Relaxed structures from a DFT study of Ta on Hf's site near the interface of amorphous HfO2 on amorphous SiO2

They can include metastable forms and reference structures, such as a clean host or a free molecule. Learned potentials proposed many of the starting structures, and made any amorphous part.

A periodic cell (Hf39O150Si35Ta, charge -1), relaxed in r2SCAN:
225
Lattice="11 0 0 0 11 0 0 0 24.3671" pbc="T T T"
O 7.012 3.685 0.023
Si 8.045 2.433 0.179
Hf 7.795 7.355 0.276
O 0.616 8.941 0.522
O 1.103 3.472 0.576
O 7.131 1.283 0.932
O 9.314 2.903 1.093
Hf 4.082 7.646 1.088
Hf 10.531 4.792 1.208
O 1.999 0.188 1.409
O 6.003 7.782 1.363
O 4.209 1.169 1.542
O 8.848 8.676 1.494
Hf 0.027 10.578 1.546
O 8.599 5.879 1.565
Hf 7.435 10.212 1.618
O 9.15 0.19 2.03
Hf 2.385 2.307 1.983
O 0.579 5.963 2.384
O 3.304 6.465 2.538
O 2.951 8.822 2.474
O 4.223 3.409 2.592
Hf 5.727 2.002 2.74
O 0.259 1.439 2.799
O 5.839 10.871 2.787
Hf 3.71 10.585 2.904
O 7.401 3.063 2.972
O 0.142 9.117 3.03
Hf 9.295 1.977 3.115
O 9.797 4.184 3.246
Hf 7.861 5.015 3.315
O 1.589 3.557 3.385
Hf 1.616 7.639 3.476
Hf 9.308 8.274 3.463
O 7.544 9.272 3.47
O 2.727 1.17 3.742
O 5.954 5.508 3.713
Hf 3.985 5.076 3.783
O 8.156 0.698 4.307
Hf 0.368 4.955 4.413
O 8.25 6.722 4.424
O 10.784 7.019 4.481
O 5.477 1.521 4.695
O 2.15 5.928 4.747
O 4.39 9.946 4.758
Hf 6.417 10.236 4.83
Hf 1.232 1.963 4.896
O 10.069 2.381 5.086
O 2.084 8.636 5.182
O 9.447 9.078 5.342
O 0.298 0.187 5.443
O 3.925 3.823 5.397
O 7.636 4.428 5.477
O 6.083 8.253 5.495
O 4.438 6.311 5.597
Hf 6.503 6.314 5.736
O 1.294 3.796 5.854
Hf 9.23 0.239 5.965
O 10.175 5.239 6.14
Hf 4.012 8.379 6.141
Hf 9.794 7.255 6.295
Hf 4.48 2.124 6.36
O 2.475 1.55 6.529
Hf 9.062 3.541 6.558
O 7.305 10.583 6.608
Hf 2.759 5.08 6.672
Hf 0.972 9.826 6.733
O 8.44 1.715 7.094
O 8.006 6.787 7.124
O 0.423 7.899 7.257
O 2.833 9.67 7.393
O 4.92 0.422 7.457
O 3.176 6.946 7.544
O 5.966 2.771 7.614
O 9.926 10.172 7.585
O 5.072 8.663 7.891
O 0.009 2.926 8.015
O 3.434 3.548 7.96
O 1.278 5.423 8.092
O 5.812 5.669 8.073
Hf 6.823 0.867 8.184
O 0.994 0.214 8.352
Hf 1.79 2.03 8.45
O 8.783 4.119 8.484
Hf 1.678 7.348 8.866
Hf 7.776 5.916 8.966
Hf 4.034 10.263 8.965
Hf 5.114 3.904 9.24
Hf 10.833 4.514 9.216
O 9.765 6.368 9.3
Hf 4.889 7.283 9.317
O 3.343 1.176 9.496
Hf 10.272 10.599 9.514
O 8.46 0.991 9.581
O 6.127 10.355 9.555
O 3.198 8.435 9.709
O 0.451 8.846 9.703
O 6.926 7.473 9.832
O 3.79 5.697 9.927
O 5.974 2.082 10.051
O 1.421 3.472 10.249
O 6.879 4.503 10.195
Hf 8.007 2.77 10.508
O 9.066 9.177 10.544
O 1.072 6.218 10.565
O 0.073 0.9 10.749
O 9.854 3.591 10.874
Hf 10.383 7.585 10.924
Hf 7.09 9.273 10.942
O 4.026 3.549 11.014
O 5.152 8.253 11.296
O 3.925 10.509 11.274
Hf 4.253 1.582 11.381
Hf 2.594 4.96 11.422
Hf 0.31 2.497 11.797
O 9.012 6.552 12.018
Si 4.203 9.218 12.202
O 7.339 10.764 12.178
O 2.417 1.812 12.315
O 7.926 2.292 12.387
O 0.281 8.064 12.587
O 5.48 1.498 12.917
O 1.024 4.245 12.918
Si 7.041 1.09 13.035
O 3.493 5.815 12.977
O 7.271 8.149 13.009
O 2.948 8.592 13.016
Si 8.406 7.025 13.41
O 5.2 9.678 13.435
O 0.31 1.748 13.664
Si 1.859 1.349 13.792
O 2.043 10.786 13.987
Si 0.04 7.654 14.114
Si 6.163 8.615 14.16
O 9.649 4.104 14.268
Si 0.241 4.557 14.337
O 7.726 5.845 14.275
Si 4.327 5.973 14.336
O 5.354 7.247 14.412
O 9.446 7.811 14.392
Si 2.345 9.274 14.37
O 0.414 6.144 14.486
O 7.505 0.84 14.573
O 5.099 4.557 14.583
O 2.756 2.133 14.869
O 1.008 8.606 14.979
Si 8.437 4.705 15.185
O 7.039 9.326 15.33
O 3.429 9.246 15.571
O 0.774 3.962 15.742
O 3.441 6.207 15.696
O 7.24 3.762 15.788
Si 7.671 10.794 15.771
Si 5.613 3.862 15.958
O 4.925 2.413 16.255
O 9.21 10.836 16.338
Si 3.366 1.971 16.352
O 9.227 5.366 16.437
O 0.282 1.541 16.677
O 3.039 0.484 16.879
O 6.791 0.256 17.043
Si 0.898 3.018 17.036
Si 3.319 9.911 17.036
Si 4.167 6.156 17.149
O 5.067 4.793 17.195
O 2.493 2.926 17.336
Si 10.077 0.722 17.396
O 5.238 7.348 17.392
O 4.703 9.843 17.788
O 2.302 9.029 17.936
Si 8.922 5.738 17.972
O 7.558 6.533 18.03
O 9.172 1.883 18.119
Si 6.135 10.353 18.19
O 3.052 6.424 18.293
O 0.152 3.526 18.401
Si 6.403 7.498 18.505
O 6.986 9.007 18.494
O 10.114 6.622 18.581
O 10.735 10.802 18.578
O 8.689 4.381 18.806
Si 9.683 3.14 19.011
Si 2.573 7.823 18.998
O 5.97 0.217 19.531
O 1.234 7.492 19.778
Si 10.657 7.311 19.932
O 8.577 10.966 19.87
O 5.909 7.079 19.994
Si 10.061 10.374 19.999
O 3.657 8.361 20.089
O 10.006 8.778 20.148
Si 7.201 0.434 20.532
O 9.632 2.867 20.624
O 7.185 1.994 20.878
Si 4.724 7.547 21
O 10.328 6.386 21.216
O 10.785 0.041 21.292
Si 8.333 2.857 21.611
O 3.92 6.293 21.608
O 7.082 10.496 21.811
O 7.673 4.293 21.919
O 5.365 8.491 22.16
O 0.923 2.085 22.543
Si 0.393 0.544 22.701
O 2.461 4.306 22.732
O 5.072 4.262 22.749
O 0.908 7.776 22.651
Si 10.508 6.863 22.771
Si 6.122 9.754 22.828
Si 3.791 5.264 22.86
O 8.626 2.127 23.042
O 1.724 10.501 22.955
Si 6.607 4.621 23.113
O 9.214 7.659 23.261
O 5.008 10.828 23.322
Si 1.819 3.045 23.505
O 6.737 6.155 23.482
Si 1.52 8.919 23.601
O 10.687 5.607 23.791
O 10.578 0.342 24.048
O 3.103 8.888 24.039
O 7.07 9.376 24.082
O 2.946 2.078 24.172
O 3.769 6.117 24.214
Ta 3.441 0.043 24.315

A periodic cell (Hf39O150Si35Ta, net moment 1 μB), relaxed in r2SCAN:
225
Lattice="11 0 0 0 11 0 0 0 24.3671" pbc="T T T"
O 7.035 3.681 0.069
Si 7.987 2.36 0.178
Hf 8.04 7.345 0.156
Ta 3.335 10.777 0.219
O 1.238 3.233 0.547
O 0.851 8.705 0.648
O 7.011 1.247 0.912
Hf 4.344 7.597 0.867
O 9.307 2.785 1.069
Hf 10.601 4.59 1.14
O 6.257 7.994 1.232
O 1.678 0.268 1.252
O 9.034 8.708 1.403
Hf 10.835 10.421 1.411
O 8.729 5.811 1.482
Hf 7.253 10.076 1.471
O 4.002 0.912 1.823
O 3.45 9.296 1.82
O 8.997 0.134 1.98
Hf 2.241 2.106 2.072
O 0.662 5.844 2.265
O 3.447 6.714 2.444
O 4.145 3.377 2.514
Hf 5.651 1.956 2.686
O 0.151 1.34 2.868
O 5.819 10.795 2.914
O 7.374 3.01 2.956
O 0.183 9.153 3.028
Hf 9.231 1.87 3.098
O 9.815 4.109 3.22
Hf 7.907 4.965 3.205
Hf 1.607 7.63 3.156
O 7.525 9.137 3.301
O 1.483 3.431 3.399
Hf 9.321 8.287 3.409
Hf 3.716 10.446 3.467
O 5.983 5.5 3.618
Hf 4.011 5.103 3.658
O 2.546 1.003 3.904
Hf 0.388 4.977 4.319
O 8.341 6.664 4.326
O 8.161 0.591 4.355
O 10.909 7.089 4.374
O 2.753 8.746 4.407
O 5.363 1.69 4.62
O 2.191 5.971 4.559
Hf 6.652 10.103 4.84
Hf 1.12 1.955 4.992
O 10.002 2.299 5.149
O 4.66 10.175 5.198
O 3.878 3.879 5.297
O 9.272 9.088 5.31
O 7.648 4.415 5.431
O 6.136 8.169 5.43
O 4.477 6.281 5.552
O 0.287 0.141 5.683
Hf 6.544 6.219 5.687
O 1.275 3.863 5.809
O 10.181 5.284 6.015
Hf 9.199 0.314 6.062
Hf 4.107 8.36 6.101
Hf 9.83 7.287 6.2
Hf 4.453 2.2 6.325
O 2.427 1.632 6.599
Hf 9.088 3.596 6.56
Hf 2.753 5.144 6.566
O 7.29 10.632 6.687
O 8.051 6.792 7.049
O 8.377 1.812 7.136
O 0.461 8.016 7.115
Hf 0.817 10.057 7.237
O 2.77 9.709 7.319
O 3.139 7.014 7.421
O 4.885 0.552 7.513
O 5.922 2.879 7.574
O 9.791 10.298 7.757
O 3.426 3.678 7.916
O 5.074 8.73 7.866
O 10.995 3.031 7.981
O 1.256 5.485 8.017
O 5.831 5.76 8.041
Hf 6.767 0.965 8.211
Hf 1.824 2.235 8.485
O 8.792 4.233 8.464
O 0.882 0.453 8.686
Hf 1.67 7.39 8.783
Hf 7.789 6.025 8.932
Hf 4.021 10.325 8.919
Hf 5.111 3.997 9.217
Hf 10.816 4.612 9.214
O 9.787 6.479 9.241
Hf 4.901 7.356 9.31
O 3.326 1.26 9.477
O 8.429 1.11 9.634
O 3.182 8.473 9.639
O 0.422 8.924 9.564
O 6.091 10.43 9.571
Hf 10.079 10.791 9.726
O 6.933 7.587 9.792
O 3.79 5.773 9.895
O 5.962 2.19 10.03
O 6.868 4.62 10.174
O 1.383 3.519 10.25
O 1.068 6.255 10.488
Hf 7.967 2.9 10.564
O 9.053 9.253 10.642
O 9.833 3.689 10.875
Hf 10.405 7.661 10.881
O 3.989 3.624 10.987
Hf 7.045 9.341 10.981
O 10.822 0.887 11.139
O 3.886 10.564 11.237
O 5.117 8.309 11.271
Hf 4.189 1.649 11.365
Hf 2.589 5.05 11.426
Hf 0.268 2.606 11.876
O 8.976 6.625 11.9
Si 4.173 9.286 12.181
O 7.335 10.877 12.151
O 2.365 1.873 12.314
O 7.836 2.425 12.428
O 0.35 7.914 12.561
O 5.416 1.546 12.888
O 1.03 4.343 12.949
Si 6.983 1.174 13.036
O 3.481 5.896 12.975
O 7.259 8.2 12.974
O 2.922 8.678 13.001
Si 8.396 7.05 13.323
O 5.208 9.728 13.386
Si 1.849 1.424 13.821
O 0.321 1.908 13.761
O 1.984 10.853 13.989
Si 0.059 7.618 14.112
Si 6.154 8.66 14.137
O 9.644 4.159 14.24
O 7.709 5.863 14.172
Si 4.312 6.031 14.348
O 9.455 7.802 14.302
Si 0.242 4.566 14.4
O 5.349 7.298 14.394
Si 2.311 9.343 14.364
O 7.416 0.904 14.572
O 5.061 4.604 14.58
O 0.43 6.148 14.628
O 2.795 2.175 14.872
O 0.975 8.652 14.936
Si 8.407 4.751 15.134
O 7.025 9.373 15.3
O 3.405 9.298 15.553
O 7.217 3.803 15.734
O 3.452 6.282 15.719
O 0.7 3.882 15.79
Si 7.637 10.845 15.75
Si 5.598 3.908 15.95
O 4.936 2.456 16.265
O 9.184 10.896 16.26
Si 3.384 2.007 16.366
O 9.151 5.422 16.402
O 0.281 1.437 16.844
O 3.08 0.516 16.881
Si 3.347 9.945 17.033
O 6.804 0.279 17.058
Si 0.875 2.952 17.096
O 5.061 4.831 17.193
Si 4.185 6.21 17.173
O 2.479 2.925 17.353
O 5.296 7.363 17.418
Si 9.985 0.659 17.456
O 4.742 9.843 17.759
Si 8.928 5.719 17.967
O 2.337 9.089 17.959
O 9.12 1.817 18.226
O 7.613 6.573 18.151
Si 6.151 10.382 18.211
O 3.073 6.492 18.318
O 0.132 3.485 18.443
O 10.19 6.54 18.528
Si 6.428 7.527 18.564
O 7.001 9.044 18.554
O 10.354 10.593 18.624
O 8.684 4.348 18.78
Si 2.583 7.886 19.029
Si 9.666 3.109 19.053
O 5.957 0.276 19.519
O 1.206 7.612 19.762
Si 10.667 7.227 19.902
O 5.892 7.094 20.035
Si 9.865 10.195 20.124
O 3.644 8.37 20.169
O 9.843 8.585 20.233
O 8.389 10.759 20.452
Si 6.992 0.516 20.715
O 9.667 2.86 20.667
O 7.188 2.103 20.822
O 10.498 6.169 21.123
Si 4.715 7.538 21.061
O 10.874 10.865 21.202
Si 8.36 2.856 21.634
O 3.929 6.259 21.67
O 7.826 4.331 22.013
O 6.301 10.975 22.063
O 5.416 8.475 22.208
O 0.946 1.857 22.587
O 5.209 4.217 22.65
Si 0.405 0.31 22.653
Si 10.678 6.585 22.683
O 1.032 7.528 22.679
O 2.606 4.075 22.755
Si 3.875 5.127 22.847
O 8.551 2.041 23.041
Si 6.114 9.702 23.008
O 1.709 10.28 22.974
Si 6.691 4.627 23.145
O 9.421 7.439 23.16
Si 1.97 2.764 23.473
O 6.763 6.158 23.569
Si 1.613 8.699 23.605
O 10.789 5.321 23.703
O 3.225 8.621 23.813
O 7.492 9.325 23.779
O 10.435 0.016 23.885
O 3.102 1.71 23.996
O 3.917 5.912 24.252
O 5.251 10.194 24.319

A periodic cell (Hf39O150Si35Ta, charge +1), relaxed in r2SCAN:
225
Lattice="11 0 0 0 11 0 0 0 24.3671" pbc="T T T"
O 7.032 3.674 0.086
Si 7.987 2.353 0.177
Hf 8.015 7.359 0.17
Ta 3.298 10.759 0.194
O 1.304 3.177 0.537
O 0.833 8.69 0.667
O 7.004 1.235 0.899
Hf 4.319 7.569 0.879
O 9.305 2.778 1.076
Hf 10.569 4.589 1.14
O 1.678 0.234 1.205
O 6.205 8.046 1.222
O 9.018 8.721 1.416
Hf 10.801 10.413 1.44
O 8.726 5.816 1.487
Hf 7.262 10.101 1.497
O 3.949 0.901 1.755
O 3.52 9.354 1.775
O 8.979 0.143 1.996
Hf 2.173 2.084 2.128
O 0.648 5.811 2.275
O 3.417 6.722 2.449
O 4.093 3.354 2.523
Hf 5.627 1.961 2.68
O 0.14 1.293 2.811
O 5.8 10.814 2.902
O 7.356 2.986 2.957
O 0.163 9.134 3.042
Hf 9.227 1.876 3.124
O 9.791 4.095 3.225
Hf 7.882 4.953 3.22
Hf 1.563 7.592 3.192
O 7.509 9.146 3.315
O 1.433 3.391 3.434
Hf 9.293 8.273 3.434
Hf 3.712 10.435 3.485
O 5.958 5.483 3.598
Hf 3.993 5.095 3.669
O 2.522 0.974 3.914
Hf 0.359 4.949 4.349
O 8.31 6.654 4.324
O 8.164 0.588 4.37
O 10.882 7.065 4.388
O 2.762 8.745 4.365
O 5.335 1.691 4.608
O 2.165 5.959 4.564
Hf 6.641 10.109 4.862
Hf 1.13 1.938 5.066
O 10.018 2.298 5.15
O 4.652 10.18 5.208
O 3.863 3.871 5.293
O 9.267 9.072 5.325
O 7.638 4.409 5.424
O 6.126 8.166 5.434
O 4.465 6.276 5.545
O 0.291 0.129 5.727
Hf 6.534 6.216 5.71
O 1.272 3.861 5.831
O 10.165 5.274 6.035
Hf 9.201 0.29 6.082
Hf 4.102 8.361 6.116
Hf 9.833 7.28 6.236
Hf 4.46 2.208 6.344
O 2.437 1.634 6.627
Hf 9.071 3.585 6.581
Hf 2.754 5.139 6.583
O 7.286 10.623 6.696
O 8.38 1.797 7.137
O 8.041 6.795 7.053
O 0.477 8.002 7.114
O 2.771 9.715 7.317
Hf 0.812 10.041 7.298
O 3.141 7.013 7.422
O 4.888 0.558 7.515
O 5.936 2.887 7.573
O 9.776 10.289 7.78
O 3.437 3.675 7.917
O 5.074 8.73 7.864
O 10.988 3.029 7.982
O 1.266 5.474 8.023
O 5.838 5.765 8.03
Hf 6.764 0.972 8.229
Hf 1.823 2.239 8.524
O 8.778 4.228 8.475
O 0.87 0.466 8.717
Hf 1.681 7.377 8.798
Hf 7.792 6.037 8.944
Hf 4.027 10.329 8.931
Hf 5.112 4.004 9.228
Hf 10.814 4.611 9.218
O 9.8 6.489 9.204
Hf 4.902 7.359 9.318
O 3.333 1.261 9.485
O 0.436 8.926 9.539
O 8.431 1.133 9.638
O 3.186 8.478 9.638
O 6.089 10.436 9.572
Hf 10.059 10.82 9.749
O 6.934 7.601 9.784
O 3.788 5.777 9.892
O 5.967 2.2 10.027
O 6.859 4.641 10.183
O 1.38 3.515 10.254
O 1.065 6.249 10.49
Hf 7.967 2.925 10.57
O 9.057 9.26 10.639
O 9.836 3.704 10.879
Hf 10.409 7.67 10.868
O 3.99 3.628 10.989
Hf 7.046 9.343 10.99
O 10.813 0.895 11.168
O 3.891 10.567 11.242
O 5.116 8.311 11.267
Hf 4.188 1.652 11.384
Hf 2.592 5.051 11.445
Hf 0.262 2.616 11.901
O 8.975 6.622 11.857
O 7.35 10.895 12.129
Si 4.178 9.287 12.188
O 2.366 1.883 12.32
O 7.845 2.444 12.429
O 0.351 7.922 12.545
O 5.431 1.548 12.89
O 7.265 8.192 12.949
Si 7.001 1.182 13.031
O 1.048 4.351 12.953
O 3.493 5.902 12.979
O 2.93 8.68 13.009
Si 8.399 7.035 13.29
O 5.229 9.727 13.38
Si 1.858 1.432 13.833
O 0.33 1.918 13.779
O 2.002 10.861 13.985
O 7.711 5.841 14.124
Si 0.062 7.627 14.098
Si 6.175 8.655 14.129
O 9.666 4.17 14.239
O 9.454 7.784 14.273
Si 0.261 4.582 14.408
Si 4.327 6.033 14.353
O 5.368 7.297 14.393
Si 2.313 9.35 14.369
O 7.462 0.898 14.551
O 5.068 4.602 14.58
O 0.454 6.165 14.62
O 2.809 2.182 14.878
O 0.962 8.673 14.922
Si 8.411 4.754 15.115
O 7.064 9.362 15.278
O 3.399 9.296 15.563
O 7.231 3.798 15.718
O 3.474 6.29 15.726
Si 7.668 10.837 15.73
O 0.719 3.907 15.8
Si 5.613 3.906 15.948
O 4.953 2.455 16.266
O 9.205 10.889 16.269
Si 3.401 2.01 16.372
O 9.127 5.46 16.381
O 0.3 1.454 16.827
O 3.092 0.52 16.887
O 6.797 0.275 17.007
Si 3.347 9.947 17.041
Si 0.897 2.965 17.098
O 5.086 4.833 17.193
Si 4.213 6.214 17.177
Si 10.019 0.662 17.45
O 2.499 2.933 17.357
O 5.332 7.361 17.42
O 4.742 9.835 17.771
Si 8.94 5.721 17.955
O 2.336 9.093 17.97
O 9.15 1.804 18.24
O 7.65 6.593 18.211
Si 6.157 10.395 18.178
O 3.105 6.502 18.326
O 0.155 3.486 18.45
O 10.225 6.517 18.507
O 7.015 9.069 18.549
Si 6.452 7.548 18.574
O 10.429 10.598 18.61
O 8.698 4.338 18.749
Si 9.686 3.111 19.049
Si 2.588 7.887 19.033
O 5.993 0.335 19.458
O 1.217 7.593 19.776
Si 10.672 7.217 19.881
O 5.905 7.134 20.05
Si 9.902 10.19 20.09
O 3.634 8.381 20.188
O 9.847 8.581 20.198
O 8.442 10.803 20.39
Si 7.039 0.548 20.644
O 9.684 2.889 20.672
O 7.21 2.132 20.813
O 10.467 6.17 21.113
Si 4.711 7.543 21.061
O 10.9 10.813 21.216
Si 8.377 2.879 21.635
O 3.934 6.248 21.656
O 7.839 4.349 22.041
O 6.36 10.95 21.97
O 5.379 8.47 22.246
O 0.914 1.847 22.593
Si 0.38 0.304 22.663
O 2.629 4.033 22.74
O 5.216 4.214 22.663
Si 10.637 6.568 22.672
O 0.998 7.515 22.676
Si 3.875 5.114 22.828
O 8.56 2.05 23.041
Si 6.105 9.736 22.953
O 1.713 10.284 23.032
Si 6.693 4.626 23.165
O 9.39 7.432 23.171
Si 1.998 2.716 23.445
O 6.739 6.153 23.616
Si 1.558 8.669 23.614
O 10.768 5.31 23.701
O 3.134 1.574 23.814
O 7.429 9.359 23.812
O 3.175 8.664 23.856
O 10.423 10.984 23.898
O 5.141 10.365 24.139
O 3.877 5.919 24.227

A periodic cell (Hf39O150Si35Ta, net moment 1 μB), relaxed in r2SCAN:
225
Lattice="11 0 0 0 11 0 0 0 24.3671" pbc="T T T"
O 7.063 3.806 0.082
Ta 3.243 10.797 0.13
Si 7.938 2.432 0.182
Hf 7.928 7.491 0.157
O 1.224 3.328 0.599
O 6.904 1.344 0.862
Hf 4.2 7.605 0.949
O 9.254 2.83 1.09
O 1.835 7.527 1.104
O 6.12 8.159 1.119
Hf 10.639 4.473 1.189
O 1.694 0.136 1.281
O 9.037 8.924 1.259
Hf 7.198 10.179 1.435
Hf 10.695 10.557 1.415
O 3.61 9.443 1.736
O 3.984 0.913 1.823
O 8.609 6.299 1.824
O 8.874 0.284 1.912
Hf 2.238 2.067 2.062
O 0.657 5.667 2.365
O 4.08 3.377 2.539
O 0.059 1.276 2.713
Hf 5.608 1.98 2.686
O 3.638 6.73 2.655
O 0.151 8.989 2.705
O 5.856 10.827 2.922
O 7.333 3.03 2.974
Hf 9.169 1.924 3.137
Hf 1.608 7.513 3.137
O 9.752 4.108 3.218
Hf 9.267 8.098 3.185
O 7.523 9.064 3.18
Hf 7.875 5.01 3.331
O 1.404 3.32 3.442
Hf 3.731 10.447 3.466
Hf 4.02 5.067 3.739
O 5.976 5.442 3.742
O 2.497 0.965 3.882
O 8.151 0.573 4.336
O 10.855 7.05 4.311
O 2.738 8.768 4.345
Hf 0.366 4.916 4.367
O 8.299 6.653 4.482
O 5.28 1.694 4.606
O 2.165 5.902 4.614
Hf 6.711 9.98 4.798
Hf 1.144 1.921 5.04
O 10.027 2.283 5.131
O 9.22 9.067 5.162
O 4.721 10.117 5.168
O 3.854 3.838 5.365
O 6.13 8.091 5.434
O 7.663 4.376 5.501
O 0.284 0.089 5.646
O 4.452 6.239 5.622
Hf 6.522 6.162 5.827
O 1.265 3.812 5.866
Hf 9.199 0.251 6.021
O 10.168 5.274 6.041
Hf 9.762 7.31 6.111
Hf 4.093 8.33 6.078
Hf 4.453 2.162 6.351
O 2.433 1.577 6.622
Hf 9.13 3.554 6.609
Hf 2.736 5.109 6.611
O 7.294 10.572 6.654
O 8.39 1.756 7.106
O 8.067 6.799 7.121
O 0.427 7.983 7.077
Hf 0.817 10.011 7.207
O 2.772 9.675 7.305
O 3.101 6.999 7.423
O 4.888 0.497 7.511
O 5.936 2.826 7.588
O 9.785 10.235 7.72
O 5.063 8.67 7.852
O 10.984 2.996 8.009
O 3.421 3.624 7.956
O 5.853 5.717 8.028
O 1.249 5.447 8.062
Hf 6.779 0.899 8.185
Hf 1.823 2.192 8.512
O 8.786 4.177 8.507
O 0.864 0.412 8.655
Hf 1.641 7.367 8.769
Hf 4.021 10.279 8.916
Hf 7.813 5.995 8.973
Hf 5.117 3.947 9.234
Hf 10.819 4.573 9.259
O 9.79 6.417 9.329
Hf 4.891 7.32 9.32
O 3.316 1.201 9.49
O 0.414 8.898 9.548
O 8.43 1.064 9.604
O 3.174 8.433 9.639
O 6.09 10.374 9.554
Hf 10.079 10.747 9.696
O 6.92 7.536 9.816
O 3.82 5.716 9.895
O 5.962 2.139 10.038
O 6.864 4.58 10.189
O 1.391 3.478 10.268
Hf 7.98 2.863 10.532
O 1.097 6.247 10.521
O 9.055 9.207 10.627
O 9.846 3.636 10.9
Hf 10.436 7.647 10.917
O 3.994 3.575 10.995
Hf 7.05 9.3 10.975
O 10.83 0.844 11.11
O 5.113 8.271 11.282
O 3.893 10.524 11.256
Hf 4.212 1.603 11.376
Hf 2.599 5.01 11.429
Hf 0.28 2.543 11.894
O 9.053 6.592 11.97
O 7.345 10.859 12.105
Si 4.193 9.255 12.206
O 2.384 1.834 12.329
O 7.856 2.403 12.4
O 0.373 8.005 12.582
O 5.443 1.513 12.9
O 1.032 4.306 12.945
Si 7.016 1.148 13.008
O 3.496 5.863 12.966
O 7.292 8.169 12.959
O 2.972 8.645 13.069
Si 8.446 7.056 13.368
O 5.252 9.709 13.387
Si 1.88 1.399 13.844
O 0.341 1.847 13.773
O 2.056 10.835 14.038
Si 0.093 7.657 14.125
Si 6.191 8.628 14.127
O 7.748 5.894 14.242
O 9.653 4.157 14.274
Si 4.326 6.017 14.337
O 9.491 7.845 14.335
Si 0.252 4.576 14.388
O 5.369 7.278 14.378
Si 2.376 9.327 14.43
O 7.522 0.858 14.515
O 5.082 4.598 14.589
O 0.443 6.16 14.576
O 2.81 2.184 14.886
O 1.031 8.639 14.989
Si 8.435 4.761 15.185
O 7.094 9.322 15.273
O 3.464 9.298 15.63
O 3.453 6.289 15.695
Si 7.656 10.814 15.716
O 7.234 3.821 15.777
O 0.736 3.913 15.777
Si 5.611 3.93 15.975
O 4.937 2.487 16.303
Si 3.389 2.022 16.386
O 9.154 10.892 16.353
O 9.196 5.419 16.453
O 0.259 1.485 16.831
O 6.667 0.259 16.897
O 3.081 0.53 16.897
Si 0.876 2.989 17.09
Si 3.339 9.962 17.104
O 5.075 4.881 17.197
Si 4.181 6.248 17.153
O 2.476 2.939 17.367
O 5.267 7.431 17.386
Si 9.997 0.693 17.494
O 4.676 9.897 17.95
Si 8.909 5.756 18.003
O 2.281 9.096 17.973
O 7.558 6.572 18.106
Si 6.152 10.426 18.159
O 9.132 1.848 18.274
O 3.067 6.513 18.298
O 0.132 3.539 18.429
Si 6.418 7.584 18.519
O 7.023 9.091 18.473
O 10.115 6.636 18.596
O 10.455 10.657 18.657
O 8.688 4.39 18.831
Si 2.553 7.886 19.034
Si 9.685 3.155 19.078
O 6.152 0.425 19.391
O 1.217 7.535 19.812
O 5.896 7.199 20.008
Si 10.655 7.269 19.972
O 3.61 8.405 20.154
Si 10.013 10.291 20.181
O 9.947 8.683 20.326
O 8.543 10.879 20.496
Si 7.12 0.616 20.638
O 9.737 2.925 20.697
O 7.266 2.203 20.797
Si 4.707 7.612 21.034
O 10.422 6.201 21.177
O 0.069 10.958 21.216
O 3.961 6.314 21.648
Si 8.419 2.93 21.651
O 6.337 0.032 21.903
O 7.88 4.406 22.016
O 5.365 8.566 22.183
Si 0.615 0.485 22.643
O 0.919 2.108 22.603
O 5.251 4.274 22.617
O 2.633 4.184 22.782
Si 3.927 5.195 22.828
Si 10.544 6.518 22.761
O 0.999 7.268 22.931
Si 6.053 9.838 22.904
O 2.093 10.84 22.947
O 8.538 2.102 23.061
Si 6.725 4.701 23.123
O 9.379 7.498 23.216
Si 1.983 2.905 23.521
O 6.789 6.232 23.534
O 7.388 9.462 23.749
O 10.495 5.233 23.768
O 3.113 8.77 23.788
O 10.633 0.084 23.857
Si 1.565 8.258 24.063
O 5.109 10.504 24.067
O 3.063 1.893 24.214
O 3.978 5.961 24.235
